{"compound": "InGaZnO4 (amorphous, low density, 5.53 g/cm³)", "system": "In atom (bonded to 5 O; 3.75 Å from the defect) at an O vacancy (charge 0; the missing O was bonded to 1 In and 2 Ga; nearest metals Ga at 1.5 Å, In at 1.7 Å, Ga at 2.5 Å, Zn at 3.3 Å and In at 3.4 Å)", "method": "r2SCAN", "remark": "such values missed their lab check, which had only other elements; a learned potential made the glass", "quadrupole coupling C_Q of ¹¹⁵In [MHz]": -196, "field-gradient asymmetry η": 0.29}